r²SCAN run on NaPb2Se6I (Fm-3m) finished: mean density of states in a window of roughly ±0.2 eV centred on EF = 0.809 states/eV per atom
GGA-PBE run on orthorhombic In2O3 (Pbcn), shear strain of +2.25% between the [010] and [100] directions (remark: doubtful) finished: reciprocal of the direction-averaged inverse hole effective mass = 2.089 m_0
GGA-PBEsol run on tetragonal Al2Mo5Ru (P-4m2), -0.8% biaxial strain parallel to (110) finished: energy relative to the unstrained structure = 2.671 meV/atom, average of the two in-plane principal stresses (tension taken as positive) = -3.595 GPa
vdW-DF-cx run on Fe2Pt3Ni3 (P-4m2) finished: formation enthalpy = -0.15 eV/atom